{"compound": "InScSr", "space_group": "P4/nmm", "method": "optPBE-vdW", "volume [Å³/atom]": 32}
{"compound": "Rh₂MgYGe₂", "space_group": "P3̄m1", "method": "r²SCAN+SOC", "volume [Å³/atom]": 17}
{"compound": "V₂HfBaO₈", "space_group": "P3̄m1", "method": "BEEF-vdW", "volume [Å³/atom]": 17}
{"compound": "NiLaGe₂", "space_group": "R3̄m", "method": "r²SCAN+rVV10", "volume [Å³/atom]": 19}
{"compound": "ZrBa₂Li₂S₅", "space_group": "C2/m", "system": "+1% biaxial strain parallel to (001)", "method": "WC", "volume [Å³/atom]": 23}
{"compound": "HfTi2Rh2NiAl3", "space_group": "Amm2", "method": "GGA-PBEsol", "volume [Å³/atom]": 15}
{"compound": "Tc₂CaO₈", "space_group": "P3̄m1", "method": "vdW-DF2", "volume [Å³/atom]": 17}
{"compound": "VGaF6", "space_group": "R-3", "system": "+1.5% biaxial strain in the (0001) plane", "method": "r²SCAN", "volume [Å³/atom]": 12}